Calculated properties

intermetallic Zr3Zn2 [P42/mnm, no. 136] by r2SCAN meta-GGA => μ0M 0.20 T, spin polarisation at the Fermi level -18 %
Y4SbAsSe2 [P2/m] by r²SCAN+rVV10 => Y 4d contribution to N(EF) in states per eV per Y atom 0.59, Sb 5s contribution to N(EF) in states per eV per Sb atom 0.003, Sb 5p contribution to N(EF) in states per eV per Sb atom 0.11, As 4s contribution to N(EF) in states per eV per As atom 0.004, As 4p contribution to N(EF) in states per eV per As atom 0.073, Se 4p contribution to N(EF) in states per eV per Se atom 0.070
ZrV2Te6 [C2/m] by r²SCAN+rVV10 => Te 5p-band center vs. EF (occupied states) -2.57 eV
MgNiGe2 [Cmcm] by r2SCAN meta-GGA => main component Vzz of the EFG tensor at Mg -1.62 ×10²¹ V/m², Mg-site field-gradient asymmetry parameter 0.89, Mg NQCC (absolute value) 7.81 MHz, position of the highest-frequency peak in the magnesium NQR spectrum 2.10 MHz, main component Vzz of the EFG tensor at Ni -0.45 ×10²¹ V/m², Ni-site field-gradient asymmetry parameter 0.25
Ba2ZnGa7 [P-4m2] by r2SCAN meta-GGA => CIELAB lightness L* 81, CIELAB red-green coordinate a* 1, b* (CIELAB color) -2, C*ab 2
lanthanum cobalt fluoride (LaCoF5) [C2/c, no. 15] by r²SCAN+U => hull distance 106 meV/atom, ρ_calc 4.24 g/cm^3
intermetallic Y3Zn11 [Immm, no. 71] by r2SCAN meta-GGA => imaginary dielectric function ε2 (interband only) at 0.5 eV 77, imaginary dielectric function ε2 (interband only) at 0.75 eV 43, imaginary dielectric function ε2 (interband only) at 1 eV 33, imaginary dielectric function ε2 (interband only) at 1.25 eV 36, imaginary dielectric function ε2 (interband only) at 1.5 eV 32, imaginary dielectric function ε2 (interband only) at 2 eV 18
manganese iron nitride (Mn2FeN2) [I4/mmm, no. 139] by r2SCAN meta-GGA => maximum local spin magnetic moment μ_spin within a sphere 3.37 Bohr magnetons